DFT results

Within r2SCAN, the O_i–O_i pair in m-hafnium dioxide (net charge -2 e) (remark: such values missed their lab check) is found to have an initial-state O 1s binding-energy shift from the perfect crystal (one atom 0.7 Å from the defect's centre, the lower in value of 2 sorts there) of 0.89 eV, an initial-state O 1s binding-energy shift from the perfect crystal (one atom 0.7 Å from the defect's centre, the higher in value of 2 sorts there) of 1.03 eV, an initial-state O 1s binding-energy shift from the perfect crystal (mean over 2 atoms 2.3 Å from the defect's centre) of -0.90 eV, an initial-state O 1s binding-energy shift from the perfect crystal (one atom 2.5 Å from the defect's centre, the lower in value of 2 sorts there) of -0.57 eV, an initial-state O 1s binding-energy shift from the perfect crystal (one atom 2.5 Å from the defect's centre, the higher in value of 2 sorts there) of -0.50 eV and an initial-state O 1s binding-energy shift from the perfect crystal (one atom 2.8 Å from the defect's centre) of -0.70 eV.